Simulation summary

According to r2SCAN, tetragonal Cr₂CoIr (space group I4/mmm) has a largest sphere-integrated spin magnetisation of 2.63 μB.
At the r2SCAN level, cubic MgAuIn (space group F4̄3m) shows an imaginary part of the interband dielectric function at 0.5 eV of 15, an imaginary part of the interband dielectric function at 0.75 eV of 25, an imaginary part of the interband dielectric function at 1 eV of 39, an imaginary part of the interband dielectric function at 1.25 eV of 27, an imaginary part of the interband dielectric function at 1.5 eV of 12 and an imaginary part of the interband dielectric function at 2 eV of 4.3.
According to r2SCAN, orthorhombic Nd₃InS₆ (space group Pnnm) has a Bader volume averaged over Nd sites of 18.7 Å^3, a Bader volume averaged over In sites of 15.1 Å^3 and a Bader volume averaged over S sites of 26.6 Å^3.
At the r2SCAN level, cubic K₄LiNp₃O₁₂ (space group Im3̄m) shows an E above hull of 3 meV atom⁻¹, an E_coh per atom of 5.32 eV atom⁻¹, a calculated density of 5.77 g/cm3 and an E_form (SOC) of -2.751 eV atom⁻¹.
At the r2SCAN level, tetragonal PdSn₅As₄ (space group I4/mmm) shows an imaginary part of the interband dielectric function at 3 eV of 13 and an imaginary part of the interband dielectric function at 5 eV of 3.0.
At the r2SCAN level, Y2Ru3Zn (space group R-3m) shows a Vzz(Zn) of -6.15 ×10²¹ V/m², an EFG asymmetry (Zn) of 0.00, an unsigned quadrupole coupling constant (QCC) of Zn of 18.1 MHz and a max. NQR freq. (Zn) of 5.44 MHz.
At the r2SCAN+rVV10 shifted to the HSE06 gap level, BaSrGaGeN (space group P21/m) shows a calculated onset–gap separation (E_onset − E_gap) of 0.64 eV, a photon energy hν at the 10 per micron onset of direct absorption of 1.27 eV, an α_dir(589 nm) of 23 per μm and an ideal solar conversion efficiency of a 0.5 micron thick PV cell without phonon-assisted absorption of 5.4 %.
According to r2SCAN+U+rVV10, monoclinic Sn₂VI₆ (space group C2/m) has a Vzz(Sn) of 1.36 ×10²¹ V/m², an EFG asymmetry (Sn) of 0.44, a Vzz(V) of -0.77 ×10²¹ V/m², an EFG asymmetry (V) of 0.57, an unsigned quadrupole coupling constant (QCC) of V of 0.972 MHz and a max. NQR freq. (V) of 0.201 MHz.
According to r2SCAN, monoclinic ThHfN₂Te (space group P2₁/m) has a 2p orbital population per N atom (occupied states) of 4.0, a N 2p-band center vs. VBM (occupied states) of -3.03 eV, a 5s orbital population per Te atom (occupied states) of 1.7, a Te 5s-band center vs. VBM (occupied states) of -10.45 eV, a 5p orbital population per Te atom (occupied states) of 4.6 and a Te 5p-band center vs. VBM (occupied states) of -1.95 eV.
At the r2SCAN level, monoclinic YSbO₄ (space group P2₁/c) shows a volume of 12 Å³/atom.
At the r2SCAN shifted to the HSE06 gap level, monoclinic Na₂CaNpO₄ (space group P2/m) shows a real part of the refractive index at 589 nm with the electric field 37° off the a axis of 1.77, a 589 nm refractive index for polarization 17° off the c-axis of 1.89 and an index of refraction for b-polarized light (589 nm) of 1.93.
According to r2SCAN, tetragonal Ca₂Pd₄InAs₃ (space group P4̄m2) has a reflectance trough wavelength of 420 nm and a reflectivity at the dip of 29 %.
According to r2SCAN, orthorhombic Th₂H₂Se₃ (space group Immm) has a hole effective mass along c of 0.18 m₀, an effective mass of holes in the b direction of 0.55 m₀ and a mh* along a of 0.92 m₀.
At the HSE06 level, monoclinic Mg₂FeTa₂O₈ (space group C2/c) shows a calculated Eg of 3.2 eV.
According to HSE06, YbNiO3 (space group P21/c) has a calculated smallest direct band-gap energy Eg,dir of 1.26 eV.
At the r2SCAN level, monoclinic Y₃Fe₂Ge₄ (space group C2/m) shows a largest sphere-integrated spin magnetisation of 2.44 μB.